First-principles data

formula & symmetry & system & theory & remark & result \\
\hline
CsCo2P2 & I4/mmm, tetragonal & - & hybrid DFT (HSE06) & - & density of electronic states g(E) within roughly 0.2 eV on either side of the Fermi level 0.178 states/eV per atom \\
PoSe3 (001) surface & Im-3m, cubic & 11.7 Å thin film & DFT (r2SCAN) & doubtful & density of electronic states g(E) within roughly 0.2 eV on either side of the Fermi level 0.486 states/eV per atom \\
NbSn2S6 & P-31m, trigonal & 2D slab, 1L & DFT (r2SCAN) & - & density of electronic states g(E) within roughly 0.2 eV on either side of the Fermi level 0.226 states/eV per atom \\
MnCo5 & P4/mmm & (110) surface, 5.2 Å film & HSE03 & - & density of electronic states g(E) within roughly 0.2 eV on either side of the Fermi level 0.209 states/eV per atom; DOS spin polarization near EF -23.08 %; largest on-site spin moment 4.150 μ_B \\